Computed values

Within r2SCAN meta-GGA, Ga8As7N (space group F-43m) is found to have a directionally averaged linear thermal expansion coefficient αL at 100 K of 3.3 ppm/K, a directionally averaged linear thermal expansion coefficient αL at 200 K of 6.3 ppm/K, a directionally averaged linear thermal expansion coefficient αL at 300 K of 7.2 ppm/K, a directionally averaged linear thermal expansion coefficient αL at 400 K of 7.6 ppm/K, a directionally averaged linear thermal expansion coefficient αL at 500 K of 7.8 ppm/K and a directionally averaged linear thermal expansion coefficient αL at 700 K of 8.0 ppm/K. Within r2SCAN meta-GGA, LaPtGe (space group I41md) is found to have a directionally averaged linear thermal expansion coefficient αL at 1000 K of 10.1 ppm/K and a directionally averaged linear thermal expansion coefficient αL at 1300 K of 10.2 ppm/K. tetragonal pentatantalum trisilicide was studied in r2SCAN meta-GGA, where its directionally averaged linear thermal expansion coefficient αL at 1000 K equals 6.5 ppm/K and its directionally averaged linear thermal expansion coefficient αL at 1300 K equals 6.5 ppm/K. Within r2SCAN+rVV10, germanium ditelluride (space group I-42d) is found to have a directionally averaged linear thermal expansion coefficient αL at 100 K of 9.3 ppm/K, a directionally averaged linear thermal expansion coefficient αL at 200 K of 9.7 ppm/K, a directionally averaged linear thermal expansion coefficient αL at 300 K of 9.8 ppm/K, a directionally averaged linear thermal expansion coefficient αL at 400 K of 9.8 ppm/K, a directionally averaged linear thermal expansion coefficient αL at 500 K of 9.8 ppm/K and a directionally averaged linear thermal expansion coefficient αL at 700 K of 9.9 ppm/K. Within r2SCAN meta-GGA, tetragonal yttrium dicarbide (space group I4/mmm) is found to have a directionally averaged linear thermal expansion coefficient αL at 1000 K of 11.9 ppm/K. Ti5Ge3O (space group P63/mcm) was studied in r2SCAN meta-GGA, where its directionally averaged linear thermal expansion coefficient αL at 100 K equals 5.0 ppm/K, its directionally averaged linear thermal expansion coefficient αL at 200 K equals 8.8 ppm/K, its directionally averaged linear thermal expansion coefficient αL at 300 K equals 10.1 ppm/K, its directionally averaged linear thermal expansion coefficient αL at 400 K equals 10.7 ppm/K, its directionally averaged linear thermal expansion coefficient αL at 500 K equals 11.0 ppm/K and its directionally averaged linear thermal expansion coefficient αL at 700 K equals 11.3 ppm/K. Within r2SCAN meta-GGA, lutetium stannate (space group Fd-3m) is found to have a directionally averaged linear thermal expansion coefficient αL at 1000 K of 10.8 ppm/K and a directionally averaged linear thermal expansion coefficient αL at 1300 K of 10.9 ppm/K. wolframite-type magnesium tungstate was studied in r2SCAN meta-GGA, where its directionally averaged linear thermal expansion coefficient αL at 1000 K equals 9.6 ppm/K and its directionally averaged linear thermal expansion coefficient αL at 1300 K equals 9.7 ppm/K. ZnGeO3 (space group Pnma) was studied in r2SCAN meta-GGA, where its directionally averaged linear thermal expansion coefficient αL at 1000 K equals 10.4 ppm/K and its directionally averaged linear thermal expansion coefficient αL at 1300 K equals 10.5 ppm/K. pyrite-type magnesium peroxide was studied in r2SCAN meta-GGA, where its directionally averaged linear thermal expansion coefficient αL at 1000 K equals 11.8 ppm/K and its directionally averaged linear thermal expansion coefficient αL at 1300 K equals 11.9 ppm/K. MgCdGe2P4 (space group I-4) was studied in r2SCAN meta-GGA, where its directionally averaged linear thermal expansion coefficient αL at 100 K equals 1.2 ppm/K, its directionally averaged linear thermal expansion coefficient αL at 200 K equals 4.1 ppm/K, its directionally averaged linear thermal expansion coefficient αL at 300 K equals 5.3 ppm/K, its directionally averaged linear thermal expansion coefficient αL at 400 K equals 5.8 ppm/K, its directionally averaged linear thermal expansion coefficient αL at 500 K equals 6.1 ppm/K and its directionally averaged linear thermal expansion coefficient αL at 700 K equals 6.3 ppm/K. TaSr2N3 (space group C2/c) was studied in r2SCAN meta-GGA, where its directionally averaged linear thermal expansion coefficient αL at 1000 K equals 11.0 ppm/K.